Calculated properties

- trigonal KSrUBr6 [P-31c, No. 163]: DFT-HSE06 theoretical smallest valence-to-conduction band separation at the same k-point 3.28 eV
- rhombohedral RbIn2PuI6 [R3, No. 146]: DFT-HSE06 theoretical smallest valence-to-conduction band separation at the same k-point 1.88 eV
- triclinic CoV3(PO4)4 [P1, No. 1]: r²SCAN+U theoretical smallest valence-to-conduction band separation at the same k-point 0.46 eV
- tetragonal Cs4KCuO2S [P4/mmm, No. 123]: r²SCAN+rVV10 theoretical smallest valence-to-conduction band separation at the same k-point 1.08 eV
- Na2LiB5P2O14 [P21/m]: DFT-HSE06 theoretical smallest valence-to-conduction band separation at the same k-point 7.26 eV, theoretical band gap with SOC 7.26 eV
- monoclinic Tl3Ce2NpS6 [C2/m, No. 12]: r²SCAN+rVV10 theoretical smallest valence-to-conduction band separation at the same k-point 0.81 eV, theoretical band gap with SOC 0.63 eV
- orthorhombic KSn3As3 [Pnma, No. 62]: DFT-HSE06 theoretical smallest valence-to-conduction band separation at the same k-point 1.11 eV, theoretical band gap with SOC 0.86 eV, theoretical SOC-corrected minimum direct gap 1.09 eV
- hexagonal SrReH9 [P6_3/mmc, No. 194]: DFT-HSE06 theoretical smallest valence-to-conduction band separation at the same k-point 4.86 eV, theoretical band gap with SOC 4.57 eV, theoretical SOC-corrected minimum direct gap 4.57 eV
- orthorhombic RbZnPuSe3 [Cmcm, No. 63]: DFT-HSE06 theoretical smallest valence-to-conduction band separation at the same k-point 2.25 eV
- rhombohedral K4SnBr6 [R-3c, No. 167]: DFT-HSE06 theoretical smallest valence-to-conduction band separation at the same k-point 4.11 eV, theoretical band gap with SOC 3.88 eV, theoretical SOC-corrected minimum direct gap 3.89 eV
- tetragonal Sr3Ag2Sc2O5S2 [I4/mmm, No. 139]: DFT-HSE06 theoretical smallest valence-to-conduction band separation at the same k-point 2.52 eV, theoretical band gap with SOC 2.51 eV
- orthorhombic NaCuCo2F8 [Cmmm, No. 65]: DFT-HSE06 theoretical smallest valence-to-conduction band separation at the same k-point 0.52 eV
- rhombohedral Ca2TbUO6 [R3, No. 146]: DFT-HSE06 (remark: 4f levels left out) theoretical smallest valence-to-conduction band separation at the same k-point 4.05 eV
- LaGaSe2 [Pm]: r²SCAN+rVV10 theoretical smallest valence-to-conduction band separation at the same k-point 1.46 eV
- trigonal Cs3SnGe2Cl9 [P-3m1, No. 164]: r²SCAN+rVV10 theoretical smallest valence-to-conduction band separation at the same k-point 0.83 eV, theoretical band gap with SOC 0.61 eV
- monoclinic (NH4)2CrO4 [C2/m, No. 12]: r²SCAN+rVV10 theoretical smallest valence-to-conduction band separation at the same k-point 3.35 eV